Simulation summary

Q: What does r²SCAN shifted to the HSE06 gap give for LaAsS3 in #11?
A: The calculated onset above band gap is 0.44 eV, the onset of direct absorption at 10 per μm is 3.04 eV, the direct absorption at 589 nm is 0.00 per μm and the efficiency of an ideal solar cell 0.5 μm thick by direct absorption is 7.2 %.

Task: estimate the r²SCAN+rVV10 shifted to the HSE06 gap result for Zn2PdCl8 in C2/m.
Answer: calculated onset above band gap 0.11 eV, onset of direct absorption at 10 per μm 2.22 eV, direct absorption at 589 nm 0.00 per μm and efficiency of an ideal solar cell 0.5 μm thick by direct absorption 17.8 %

Q: What does r²SCAN+rVV10 shifted to the HSE06 gap give for CsLiPaSe3 in Cmcm?
A: The calculated onset above band gap is 0.23 eV, the onset of direct absorption at 10 per μm is 4.52 eV, the direct absorption at 589 nm is 0.00 per μm and the efficiency of an ideal solar cell 0.5 μm thick by direct absorption is 8.7 %.

Q: What does r²SCAN shifted to the HSE06 gap give for RbEuZrF7 in #63?
A: The calculated onset above band gap is 0.03 eV, the onset of direct absorption at 10 per μm is 2.61 eV, the direct absorption at 589 nm is 0.00 per μm and the efficiency of an ideal solar cell 0.5 μm thick by direct absorption is 8.7 %.

Task: estimate the r²SCAN+rVV10 shifted to the HSE06 gap result for Ac2ONI in #119.
Answer: calculated onset above band gap 0.49 eV, onset of direct absorption at 10 per μm 3.75 eV, direct absorption at 589 nm 0.00 per μm and efficiency of an ideal solar cell 0.5 μm thick by direct absorption 6.7 %

Q: What does r²SCAN+rVV10 shifted to the HSE06 gap give for C8H8Br2N2OSTe in P-1?
A: The calculated onset above band gap is 0.22 eV, the onset of direct absorption at 10 per μm is 2.39 eV, the direct absorption at 589 nm is 0.00 per μm and the efficiency of an ideal solar cell 0.5 μm thick by direct absorption is 13.3 %.

Q: What does r²SCAN shifted to the HSE06 gap give for Ca2PaScP4 in P2/m?
A: The calculated onset above band gap is 0.17 eV, the onset of direct absorption at 10 per μm is 1.62 eV, the direct absorption at 589 nm is 36 per μm and the efficiency of an ideal solar cell 0.5 μm thick by direct absorption is 23.3 %.

Task: estimate the r²SCAN+rVV10 shifted to the HSE06 gap result for K2TlVTe4 in #121.
Answer: calculated onset above band gap 0.05 eV, onset of direct absorption at 10 per μm 2.04 eV and efficiency of an ideal solar cell 0.5 μm thick by direct absorption 29.8 %

Task: estimate the r²SCAN shifted to the HSE06 gap result for CaMgPuO6 in #163.
Answer: calculated onset above band gap 0.08 eV, onset of direct absorption at 10 per μm 2.52 eV, direct absorption at 589 nm 0.00 per μm and efficiency of an ideal solar cell 0.5 μm thick by direct absorption 14.3 %

Q: What does r²SCAN+rVV10 shifted to the HSE06 gap give for Cs3Rb2AuBi2 in #166?
A: The calculated onset above band gap is 0.57 eV, the onset of direct absorption at 10 per μm is 1.94 eV, the direct absorption at 589 nm is 17 per μm and the efficiency of an ideal solar cell 0.5 μm thick by direct absorption is 18.5 %.

Q: What does r²SCAN+rVV10 shifted to the HSE06 gap give for RbCeCuSe3 in #63?
A: The calculated onset above band gap is 0.20 eV, the onset of direct absorption at 10 per μm is 2.08 eV, the direct absorption at 589 nm is 11 per μm and the efficiency of an ideal solar cell 0.5 μm thick by direct absorption is 22.8 %.

Q: What does r²SCAN shifted to the HSE06 gap give for In2S3 in #148?
A: The calculated onset above band gap is 0.50 eV, the onset of direct absorption at 10 per μm is 2.90 eV, the direct absorption at 589 nm is 2.5 per μm and the efficiency of an ideal solar cell 0.5 μm thick by direct absorption is 19.1 %.